DFT results

rhombohedral Sb2Te3(0001)/chalcopyrite AgGaTe2(101) interface
functional: r2SCAN+rVV10 with HSE06 band edges
VBM of the film relative to the substrate: 0.0630 eV
CBM of the film relative to the substrate: -0.784 eV

cubic GeTe(110)/tetragonal CuInSe2(110) interface
functional: r2SCAN+rVV10 with HSE06 band edges
VBM of the film relative to the substrate: 0.795 eV
CBM of the film relative to the substrate: 0.335 eV